{"formula": "Mg3Zn5O8", "sg": "Cm", "case": "Ag substituting for Zn (site 4 of 4), 1 in 10", "xc": "DFT-LDA", "remark": "doubtful: it includes the strain energy of another functional's geometry", "substitution energy [eV]": 4.1}
{"formula": "Sc₄Y₃N₇", "sg": "R3m, No. 160", "case": "Zr_Y defect (site 3 of 3), 1 in 9", "xc": "PET-OMat-S (machine-learned potential)", "substitution energy [eV]": -0.9}
{"formula": "ordered Sn₀.₅Ge₀.₅O₂", "sg": "Cmmm, No. 65", "case": "substitutional vanadium on the Ge site, 1 in 4", "xc": "DFT (PBE)", "remark": "doubtful: it includes the strain energy of another functional's geometry", "substitution energy [eV]": -2.7}
{"formula": "HfPtSe2Te2", "sg": "P3m1", "case": "Bi substituting for Te (next to 3 Pt), 1 in 8", "xc": "rVV10", "substitution energy [eV]": 0.5}